Computed values

- aqueous half-reaction [MoOF(OH)3]⁻ + H2O + e⁻ ⇌ [MoF(OH)5]²⁻: ωB97M-V/SMD//B3LYP-D4 with 12 explicit outer waters (remark: the method's mean absolute error on like measurements is 0.19 V) standard reduction potential E° versus the standard hydrogen electrode -0.75 V
- Al2Ti (space group Cmmm), interstitial Al, with the a axis shorter than b: RPBE + transition-state theory with r2SCAN vibrations (remark: the same calculation in r2SCAN missed its lab check on diffusion in compounds; the barrier is too low for transition-state theory) log10 of the defect diffusion coefficient along the a axis in cm²/s at 300 °C -2.4
- gas-phase dissociative ionization e⁻ + EtC≡CEt → CH3CH2CCCH2 + CH3⁺ + 2 e⁻, parent molecule: 3-hexyne: B2GP-PLYP-D3(BJ)//ωB97X-D3(BJ) (remark: this method's mean absolute error is over its lab check's limit) reaction threshold energy from thermochemistry at 0 K 12.98 eV
- H-terminated Si(100)-(2×1) (one H per dimer atom), Al atom (bonded to H and 3 Cl) of intact adsorbed AlCl3, surface coverage 0.85 nm⁻²: HSE06 ΔSCF on r2SCAN+rVV10 geometries (remark: its lab check passed, but had no case like this; its calibration, in a metal, may not carry over) Al 2p3/2 XPS binding energy referred to the vacuum level of the surface before adsorption and calibrated to a single measured peak 79.85 eV
- the reaction CH3NHCH* → CH3NHC* + H* on Ru(0001): r2SCAN+rVV10//rev-vdW-DF2 (remark: the same calculation in rev-vdW-DF2 missed its lab check) activation energy from the adsorbed reactant 0.02 eV
- Ga-doped wurtzite Al₀.₇₅Sc₀.₂₅N with Ga on 16.7% of cation sites, (0001) epitaxial film, biaxial strain of -1%, alloy modelled by one Al₂₈Sc₁₂Ga₈N₄₈ SQS, spatially uniform P reversal passing through hexagonal BN-like layers: GGA-PBEsol (remark: not checked against measurements) polarization switching barrier 364.2 meV per formula unit, ΔE between final and initial polarization states, E_final − E_initial, with dopants kept on their original sites 4.0 meV per formula unit
- interstitial O₂ molecule in a-InGaZnO of composition In:Ga:Zn = 10:1:1, at a site beside a void where it rests at charge 0 as a triplet O2 molecule, with O bonded to In at 2.61 Å, and O bonded to Zn at 2.40 Å: DD-PBE0 (remark: a learned potential made the glass; not checked against measurements, and a related check on crystals missed; one site in one model) effective electron correlation energy (U) 0.14 eV
- 3C-SiC, substitutional Co impurity at the C site (Co_C): HSE d_min(Co–C), q = +2 2.05 Å, displacement of Co from the lattice site in charge state +2 1.45 Å, d_min(Co–Si), q = +1 2.08 Å, displacement of Co from the lattice site in charge state +1 1.36 Å
- V₃B₄ (space group #71), structure optimized with r2SCAN, axes chosen so that c > b > a: PBEsol + Boltzmann transport with a constant mean free path (remark: not checked against measurements) orbital MR (B ⊥ I, Bλ = 100 T nm, three-axis average) 1.2 %, orbital MR (B ⊥ I, Bλ = 1000 T nm, three-axis average) 33 %, longitudinal Lorentz-force magnetoresistance Δρ/ρ_0 (three-axis mean, B × mean free path = 100 T nm) 0.67 %, longitudinal Lorentz-force magnetoresistance Δρ/ρ_0 (three-axis mean, B × mean free path = 1000 T nm) 17 %
- alpha-Al₂O₃, interstitial Mo (Moᵢ): r²SCAN (remark: the guest may have taken a host atom's site; may be far off, from a poor partition) Bader charge of the Mo atom in charge state +5 2.65 e, Bader charge of the Mo atom in charge state +4 2.32 e, Bader charge of the Mo atom in charge state +3 1.90 e
- the gas-phase dissociative ionization e⁻ + AlH3(OMe2) → AlH2(OMe2)⁺ + H + 2 e⁻: PBE0-D3(BJ)//ωB97X-D3(BJ) (remark: not checked against measurements) reaction threshold energy from thermochemistry at 0 K 8.87 eV
- wurtzite ZnO (space group #186), Sn–H defect pair (Sn_Zn–Hᵢ), charge +1, atom: Zn with 4 O at 1.94 to 2.03 Å, 2.3 Å from the defect: HSE06 ΔSCF on r2SCAN geometries (remark: such values missed their lab check, which had only other elements) Zn 2p binding energy shift with respect to the pristine bulk 0.68 eV
- reaction Ti(N(CH3)2)4(g) + 4 SiH3Cl(g) → TiSi2(s) + 4 CH3NCH2(g) + 2 SiCl2(g) + 8 H2(g): ωB97M(2) with measured sublimation enthalpies and rev-vdW-DF2's formation energy of the solid (remark: the same calculation in ωB97M-V missed its lab check) 298 K reaction enthalpy 6.63 eV
- gas-phase reaction InF → In + F: ωB97M(2)//PBE0-D3(BJ) (remark: not checked against measurements; spin-orbit coupling is treated only roughly) bond strength as the dissociation enthalpy at T = 298 K 520.6 kJ/mol
- reaction Cu(hfac)2* + O* → Cu(CF3C(O)CC(CF3)O)(hfac)* + OH* on Cu(111), hfac: hexafluoroacetylacetonate: rev-vdW-DF2 breaking C-H bond distance at the TS 1.42 Å, transition-state H–O distance for the bond being formed 1.24 Å, magnitude of the imaginary frequency at the transition state in the rigid-slab approximation 1331 cm^-1, net charge on the adsorbate at the saddle point (Bader partitioning) -1.83 e, ZPE(TS) − ZPE(reactant state) -0.18 eV
- amorphous In-Ga-Zn-O (In:Ga:Zn = 2:3:1), O atom (neighbours Ga at 1.82 Å (which has 3 O), Ga at 1.85 Å (4 O), Zn at 1.95 Å (4 O); 3.03 Å from the defect) at an O vacancy (charge +1; the missing O was bonded to 2 In and 2 Ga; nearest metals Ga at 1.9 Å, In at 2.3 Å, Ga at 2.5 Å, In at 2.8 Å and In at 3.6 Å): r²SCAN (remark: a learned potential made the glass; it may ionize in a larger cell; this form is never the stable one in HSE06) integrated s spin density within the atom's PAW sphere 0.004 electrons, on-site p spin magnetisation within the PAW radius 0.036 electrons